Compound & Symmetry & Case & Method & Remark & Result \\
\hline
Ga$_7$P$_3$As$_3$Sb & Imm2, No. 44 & - & DFT (PBEsol) & - & E$_{form}$ -0.29 eV atom⁻¹ \\
Rh$_{13}$Cr$_3$ & Amm2, No. 38 & under an applied pressure of 8 GPa & SevenNet-l3i5 (machine-learned potential) & - & V/N 13.5 Å³ per atom \\
Sn$_3$Pd$_2$Ni$_2$ & Amm2, No. 38 & fixed Ni$_2$Cu$_2$Sn$_3$ cell & PET-OMat-S (machine-learned potential) & - & bulk modulus B$_0$ 131 GPa \\
AuAgCs$_2$Se$_2$ & P$\bar{6}$m2, No. 187 & - & HSE06 hybrid DFT & - & calculated E$_g$ 0.00 eV \\
Cu$_3$AgCo$_3$ & I4mm, No. 107 & - & DFT (PBEsol) & - & electronic DOS in a window of about ±0.2 eV centered on the Fermi energy 0.879 states/eV per atom; spin polarization near E$_F$ -64.40 %; largest on-site spin moment 1.600 μ_B \\
PtCo3Ni & R3m & -1.5% uniaxial strain along [010] & r2SCAN meta-GGA & - & total magnetic moment per atom 1.31 Bohr magnetons per atom \\
Au$_5$Nb & Cmmm, No. 65 & (001) in-plane biaxial strain of -1% & HSE06 hybrid DFT & - & V/N 17.5 Å³ per atom \\
MnRu4CuGa2 & P4/mmm & - & PET-OMat-S (machine-learned potential) & - & V/N 13.4 Å³ per atom \\
Ru$_3$Re & P6$_3$/mmc, No. 194 & - & optB88-vdW & doubtful: it includes the strain energy of another functional's geometry & E$_{form}$ -0.06 eV atom⁻¹ \\
SrPd2AsP3 & Imm2 & -1.6% biaxial strain in the (010) plane & DFT (PBEsol) & - & electronic DOS in a window of about ±0.2 eV centered on the Fermi energy 0.178 states/eV per atom; strain energy E$_s$ 6.105 meV/atom; mean biaxial stress (tension positive) -3.272 GPa \\
SnPdTeSe$_3$ & P2$_1$, No. 4 & - & rev-vdW-DF2 & - & calculated smallest valence-to-conduction band gap at the same k-point 0.457 eV \\
Ag2NiAu & P4/mmm & at 1.5 GPa & HSE06 hybrid DFT & doubtful: the average over energy may be far from the value at the Fermi level itself, and can even change the other way & electronic DOS in a window of about ±0.2 eV centered on the Fermi energy 0.385 states/eV per atom \\